First-principles data

Ru5CoAl4 in P4/mmm by PET-OMat-S (machine-learned potential) => lowest zone-centre optic mode frequency (negative when imaginary) 82.87 cm^-1
LaGdBiO₂ in P4/mmm, no. 123 by MACE-MPA-0 (machine-learned potential) => lowest zone-centre optic mode frequency (negative when imaginary) 29.59 cm^-1